DFT results

gas-phase dissociative ionization e⁻ + InHEt → InH + C2H5⁺ + 2 e⁻; ωB97M-V//ωB97X-D3(BJ) (remark: not checked against measurements); 0 K thermochemical threshold energy: 8.92 eV
gas-phase dissociative ionization e⁻ + Ga(OEt) → Ga + OEt⁺ (rearranged) + 2 e⁻; PBE0-D3(BJ)//ωB97X-D3(BJ) (remark: not checked against measurements); 0 K thermochemical threshold energy: 10.27 eV
gas-phase negative ion formation via e⁻ + CHF2Br → CHF2⁻ + Br; B2GP-PLYP-D3(BJ)//ωB97X-D3(BJ) (remark: not checked against measurements); 0 K thermochemical threshold energy: 2.24 eV
electron-induced dipolar dissociation of gaseous Al(SiH3)3 into Al(SiH3)2⁺ and SiH3⁻; CCSD(T)//ωB97X-D3(BJ) (remark: not checked against measurements); 0 K thermochemical threshold energy: 7.86 eV
the gas-phase dissociative ionization e⁻ + Se(NH2)2 → Se(NH2) + NH2⁺ + 2 e⁻; B2GP-PLYP-D3(BJ)//ωB97X-D3(BJ) (remark: not checked against measurements); 0 K thermochemical threshold energy: 13.32 eV
H⁺ fragment ion production via e⁻ + HNO3 → NO3 + H⁺ + 2e⁻ in the gas phase, parent molecule: nitric acid; B2GP-PLYP-D3(BJ)//ωB97X-D3(BJ) (remark: this method's mean absolute error is over its lab check's limit); 0 K thermochemical threshold energy: 17.88 eV
gas-phase dissociative electron attachment e⁻ + AsMe2(SMe) → AsMe(SMe)⁻ + CH3; r²SCAN-D4//ωB97X-D3(BJ) (remark: not checked against measurements); 0 K thermochemical threshold energy: 1.27 eV
the gas-phase dissociative ionization e⁻ + AlMe2F → AlMe2⁺ + F + 2 e⁻; r²SCAN-D4//ωB97X-D3(BJ) (remark: not checked against measurements); 0 K thermochemical threshold energy: 13.05 eV
gas-phase dissociative ionization e⁻ + Hf(EtCp)(NMe2)2 → Hf(NMe2)2⁺ + EtCp + 2 e⁻; B2GP-PLYP-D3(BJ)//ωB97X-D3(BJ) (remark: not checked against measurements); 0 K thermochemical threshold energy: 10.05 eV
gas-phase dissociative ionization e⁻ + ZnMe(OtBu) → ZnMe⁺ + OtBu + 2 e⁻; PBE0-D3(BJ)//ωB97X-D3(BJ) (remark: not checked against measurements); 0 K thermochemical threshold energy: 10.95 eV
gas-phase dissociative electron attachment e⁻ + WCp → W + Cp⁻; r²SCAN-D4//ωB97X-D3(BJ) (remark: not checked against measurements; a ground state's spin is unsure; a structure keeps a stray imaginary mode); 0 K thermochemical threshold energy: 1.49 eV
gas-phase ion-pair dissociation e⁻ + WOS → WS⁺ + O⁻ + e⁻; PBE0-D3(BJ)//ωB97X-D3(BJ) (remark: not checked against measurements; a ground state's spin is unsure); 0 K thermochemical threshold energy: 12.96 eV
gas-phase ion-pair formation e⁻ + BH3(PMe3) → BH2(PMe3)⁺ + H⁻ + e⁻; ωB97M-V//ωB97X-D3(BJ) (remark: not checked against measurements); 0 K thermochemical threshold energy: 8.97 eV
gas-phase dissociative electron attachment e⁻ + AlMe2(OEt) → AlMe(OEt)⁻ + CH3; CCSD(T)//ωB97X-D3(BJ) (remark: not checked against measurements); 0 K thermochemical threshold energy: 2.34 eV
dissociative attachment process e + WFCl2 → F⁻ + WCl2 in the gas phase; r²SCAN-D4//ωB97X-D3(BJ) (remark: not checked against measurements; a ground state's spin is unsure); 0 K thermochemical threshold energy: 2.52 eV
electron ionization of gaseous MnBr with loss of a neutral bromine atom to leave Mn⁺ + 2e⁻; CCSD(T)//ωB97X-D3(BJ) (remark: not checked against measurements; includes a large, rough spin-orbit shift); 0 K thermochemical threshold energy: 10.27 eV
the gas-phase dissociative ionization e⁻ + SiI(NMe2)2 → SiI(NMe2)⁺ + NMe2 + 2 e⁻; r²SCAN-D4//ωB97X-D3(BJ) (remark: not checked against measurements); 0 K thermochemical threshold energy: 10.02 eV
dissociative attachment process e + TaHF3 → H⁻ + TaF3 in the gas phase; ωB97M-V//ωB97X-D3(BJ) (remark: not checked against measurements); 0 K thermochemical threshold energy: 1.80 eV
the gas-phase dissociative electron attachment e⁻ + GeMe3Br → GeMe2Br⁻ + CH3; ωB97M-V//ωB97X-D3(BJ) (remark: not checked against measurements); 0 K thermochemical threshold energy: 1.24 eV
dissociative attachment process e + GeF2Cl2 → F⁻ + GeFCl2 in the gas phase; B2GP-PLYP-D3(BJ)//ωB97X-D3(BJ) (remark: not checked against measurements); 0 K thermochemical threshold energy: 1.81 eV
gas-phase ion-pair formation e⁻ + ZnMe(iBu) → ZnMe⁻ + iBu⁺ (rearranged) + e⁻; ωB97M-V//ωB97X-D3(BJ) (remark: not checked against measurements); 0 K thermochemical threshold energy: 8.54 eV
gas-phase negative ion formation via e⁻ + SiHFBr2 → SiHBr2⁻ + F; PBE0-D3(BJ)//ωB97X-D3(BJ) (remark: not checked against measurements); 0 K thermochemical threshold energy: 3.79 eV
the gas-phase dissociative ionization e⁻ + AsH2(OEt) → AsH(OEt)⁺ + H + 2 e⁻; CCSD(T)//ωB97X-D3(BJ) (remark: not checked against measurements); 0 K thermochemical threshold energy: 10.75 eV
gas-phase negative ion formation via e⁻ + HfO(OH) → Hf(OH)⁻ + O; B2GP-PLYP-D3(BJ)//ωB97X-D3(BJ) (remark: not checked against measurements); 0 K thermochemical threshold energy: 7.61 eV
the gas-phase dissociative ionization e⁻ + B(SiCl3)Cl2 → BCl2 + SiCl3⁺ + 2 e⁻; PBE0-D3(BJ)//ωB97X-D3(BJ) (remark: not checked against measurements); 0 K thermochemical threshold energy: 11.55 eV
gas-phase dissociative electron attachment e⁻ + toluene → Ph⁻ + CH3; r²SCAN-D4//ωB97X-D3(BJ) (remark: not checked against measurements); 0 K thermochemical threshold energy: 3.16 eV
reaction CoF(CO)(g) + e⁻ → CoF(g) + CO⁺(g) + 2e⁻; CCSD(T)//ωB97X-D3(BJ) (remark: not checked against measurements; a ground state's spin is unsure); 0 K thermochemical threshold energy: 16.07 eV
gas-phase dissociative electron attachment e⁻ + Rh(hfac)(C2H4)2 → Rh(hfac)(C2H4)⁻ + C2H4, hfac: hexafluoroacetylacetonato; ωB97M-V//ωB97X-D3(BJ) (remark: not checked against measurements); 0 K thermochemical threshold energy: -0.15 eV
dissociative electron ionisation of an isolated OsH molecule (products: Os, H⁺, 2 e⁻); r²SCAN-D4//ωB97X-D3(BJ) (remark: not checked against measurements); 0 K thermochemical threshold energy: 16.38 eV
gas-phase dissociative electron attachment e⁻ + Co(MeCp)2 → Co(MeCp)⁻ + MeCp; ωB97M-V//ωB97X-D3(BJ) (remark: not checked against measurements); 0 K thermochemical threshold energy: 2.96 eV
gas-phase dissociative electron attachment e⁻ + 1,4-C6H4F2 → C6H4F⁻ (SMILES Fc1cc[c]cc1) + F, parent molecule: 1,4-difluorobenzene; ωB97M-V//ωB97X-D3(BJ) (remark: not checked against measurements); 0 K thermochemical threshold energy: 4.17 eV
gas-phase ion-pair dissociation e⁻ + BaH2 → BaH⁺ + H⁻ + e⁻; r²SCAN-D4//ωB97X-D3(BJ) (remark: not checked against measurements); 0 K thermochemical threshold energy: 6.46 eV